At the PW6B95-D3(BJ)//ωB97X-D3(BJ) level, the reactant complex of the gas-phase ligand exchange Pt(CH3)2(cod) + BH3 → PtH(CH3)(cod) + BH2CH3 (singlet; cod: 1,5-cyclooctadiene) (remark: not checked against measurements) shows an enthalpy at 298 K relative to the separated reactants of -43.8 kJ/mol.